Calculations on cesium rubidium cadmium phosphide (Cs2Rb2CdP2) (R-3m, #166) (keeping the Cs2K2CdP2 lattice) with HSE06 hybrid DFT yield a calculated band gap of 1.4 eV.

With HSE06 hybrid DFT, we obtain for Co2GaGe2 (P-3m1) a calculated band gap of 0.0 eV.

With DFT (PBEsol), we obtain for zinc indium fluoride (ZnInF5) (C2/c, #15) a calculated band gap of 3.0 eV.

Calculations on B1 BaO (+2.4% biaxial strain in (001), no Poisson relaxation) with HSE06 hybrid DFT yield a calculated band gap of 3.3 eV. Experiment gives unstrained BaO (rocksalt, Fm-3m) a band gap of 4.0 eV.